Calculated properties

We ran RPBE//rev-vdW-DF2 on the reaction IrF6* + H* → IrF5* + HF* on Ir(111) (remark: this method puts whole depositions too far uphill) and found that its reaction energy at infinite separation of the adsorbed species is -0.44 eV.